When the lithium niobate-structured LiNbO$_{3}$(11$\bar{2}$0)/Pd(001) interface is calculated with r2SCAN+rVV10, the interfacial spacing d is 1.90 angstrom.
When Fm$\bar{3}$m TiN(100) on Cc Cu$_{2}$SiSe$_{3}$(010) is calculated with r2SCAN+rVV10, the d$_{min}$ (film–substrate) is 2.10 angstrom and the interface dipole is -2.03 eV.
We ran r2SCAN+rVV10 on P6$_{3}$/mmc WS$_{2}$(0001) on P2$_{1}$/c Ba$_{3}$P$_{14}$(011) and found that its work of separation per unit area is 0.0328 J m-2, its d$_{min}$ (film–substrate) is 3.27 angstrom and its interface dipole is -0.0151 eV.
When Fm$\bar{3}$m TiN(100) on Ia$\bar{3}$d Gd$_{3}$Ga$_{5}$O$_{12}$(110) is calculated with r2SCAN+rVV10 (remark: this method failed a lab check: work of separation), the work of separation per unit area is 1.68 J m-2.
We ran r2SCAN+rVV10 on the TiC(100)/ML MoSe$_{2}$ junction and found that its work of adhesion W$_{adh}$ for rigid separation is 0.446 J m-2, its height of the monolayer above the substrate surface is 3.21 angstrom, its work function Φ of the contact is 4.63 eV and its vacuum level with the sheet relative to that without it is -0.0633 eV.
We ran r2SCAN+rVV10 on R32 Ni$_{3}$S$_{2}$(10$\bar{1}$1) on I4/mmm BaO$_{2}$(110) (remark: this method failed a lab check: work of separation) and found that its work of separation per unit area is 0.636 J m-2.
When P4$_{2}$/ncm AuI(001) on I4$_{1}$/amd YVO$_{4}$(110) is calculated with r2SCAN+rVV10, the work of separation per unit area is 0.183 J m-2, the d$_{min}$ (film–substrate) is 3.04 angstrom and the interface dipole is -0.0572 eV.
We ran DFT-r2SCAN on Mo on GaSb(001) and found that its energy per unit interface area is 1.24 J m-2.
When Fm$\bar{3}$m Cu(111) on I$\bar{4}$2d CuGaS$_{2}$(101) is calculated with r2SCAN+rVV10, the d$_{min}$ (film–substrate) is 2.25 angstrom and the interface dipole is -0.0294 eV.
We ran r2SCAN+rVV10 with HSE06 band edges on P4$_{2}$/mnm TiO$_{2}$(100)/I$\bar{4}$2d CuPN$_{2}$(101) and found that its E$_{v}$(TiO$_{2}$) - E$_{v}$(CuPN$_{2}$) is -0.713 eV and its E$_{c}$(TiO$_{2}$) - E$_{c}$(CuPN$_{2}$) is -0.627 eV.
We ran HSE06 with spin–orbit coupling on the junction between AlGaAs (50% Al) and AlGaAs (18.75% Al), coherently strained to (001)-oriented GaAs and found that its E$_{c}$(Al$_{0.1875}$Ga$_{0.8125}$As) - E$_{c}$(Al$_{0.5}$Ga$_{0.5}$As) is -0.238 eV, its E$_{v}$(Al$_{0.5}$Ga$_{0.5}$As) - E$_{v}$(Al$_{0.1875}$Ga$_{0.8125}$As) is -0.184 eV, its computed band gap of Al$_{0.5}$Ga$_{0.5}$As is 1.96 eV and its computed band gap of Al$_{0.1875}$Ga$_{0.8125}$As is 1.53 eV.
When the junction between InGaAs (56.25% In) and InAlSb (37.5% In), coherently strained to (001)-oriented InAs is calculated with HSE06 with spin–orbit coupling, the E$_{c}$(In$_{0.375}$Al$_{0.625}$Sb) - E$_{c}$(In$_{0.5625}$Ga$_{0.4375}$As) is 1.27 eV, the E$_{v}$(In$_{0.5625}$Ga$_{0.4375}$As) - E$_{v}$(In$_{0.375}$Al$_{0.625}$Sb) is -0.337 eV, the computed band gap of In$_{0.5625}$Ga$_{0.4375}$As is 0.208 eV and the computed band gap of In$_{0.375}$Al$_{0.625}$Sb is 1.14 eV.